Within GLLB-SC, TiSi2GeO8 (P-1) (at 8 GPa) (remark: doubtful) is found to have an effective mass of electrons of 2.18 m₀. ordered Ge0.2Si0.8C (I-4) (at the lattice parameters of SnSi4C5) was studied in GFN1-xTB (tight binding) (remark: doubtful), where its effective mass of electrons equals 0.42 m₀. Within PBE+SOC, CsAuSe (Cmcm) (+2.25% biaxial strain parallel to (001)) is found to have an effective mass of electrons of 0.42 m₀. ordered Sc0.6In0.4N (C2/m) (-0.5% [001] uniaxial strain) was studied in DFT-PBE (remark: doubtful: the differences between the cells may be largely numerical noise or rounding), where its effective mass of electrons equals 0.53 m₀. Within DFT-PBEsol, a sheet of Al3Se2S (remark: doubtful) is found to have an effective mass of electrons of 0.52 m₀. ordered Ta0.25Nb0.75N (C2) (applied [100]–[001] shear of +1.5%) was studied in DFT-PBEsol (remark: doubtful: the k-points may have missed a band edge, or a crossing of bands), where its effective mass of electrons equals 0.49 m₀. CaSc2ZrO6 (R32) was studied in DFT-PBEsol, where its effective mass of electrons equals 0.71 m₀. Cs6OCl4 (R-3c) was studied in DFT-PBEsol, where its effective mass of electrons equals 0.39 m₀. Within DFT-PBEsol, Hf2GeO6 (P-3m1) is found to have an effective mass of electrons of 0.80 m₀. TiSi4C5 (R3m) ((0001) biaxial strain, ε_∥ = +2%, ε_⊥ = 0) was studied in GFN1-xTB (tight binding), where its effective mass of electrons equals 1.70 m₀. Cs2PbGeI6 (Fm-3m) was studied in DFT-PBE, where its effective mass of electrons equals 0.11 m₀. Ba2TiPbO6 (Fm-3m) was studied in DFT-PBE, where its effective mass of electrons equals 0.38 m₀. YInF6 (P4/mmm) was studied in DFT-r2SCAN, where its effective mass of electrons equals 0.59 m₀. Si2N2O (Cmc21) was studied in revPBE+D3(BJ), where its effective mass of electrons equals 0.47 m₀. Within DFT-PBEsol, Zr3SiO8 (P2/m) (at the lattice parameters of Ti3SiO8) (remark: doubtful: a control may not isolate what it is meant to, or may not be quite as described) is found to have an effective mass of electrons of 0.84 m₀. ordered Sn0.5Si4.5C (P3) (-1% biaxial strain parallel to (0001)) was studied in GFN1-xTB (tight binding), where its effective mass of electrons equals 0.52 m₀. Within DFT-PBEsol, Si2GeO6 (C222) (+1.2% biaxial strain parallel to (100)) is found to have an effective mass of electrons of 0.54 m₀. Within DFT-PBEsol, GaAl2P3 (P3m1) (on the lattice of InAl2P3) (remark: doubtful) is found to have an effective mass of electrons of 0.36 m₀. Within DFT-PBE, SnSi2Ge3 (I-4m2) (remark: doubtful: the gap is so narrow that the bands may be inverted) is found to have an effective mass of electrons of 0.04 m₀. CaSO4 (F-43m) was studied in DFT-PBE, where its effective mass of electrons equals 0.70 m₀. Within PBE+D3(BJ), ZnPb3O4 (P4mm) (+1% strain along [100], no Poisson relaxation) (remark: doubtful) is found to have an effective mass of electrons of 0.53 m₀. Within DFT-PBE, CaCO3 (Pnma) (+2% strain along [001], no Poisson relaxation) is found to have an effective mass of electrons of 1.40 m₀. Within GFN1-xTB (tight binding), W2Mo2Se7Te (Pm) (+1.5% biaxial strain parallel to (100)) (remark: doubtful: it relaxed to a cell whose proportions differ from the given one's by over 8%) is found to have an effective mass of electrons of 1.11 m₀. ordered Ga0.8Al0.2As (Cm) (-2% [010] uniaxial strain) was studied in PW91, where its effective mass of electrons equals 0.03 m₀.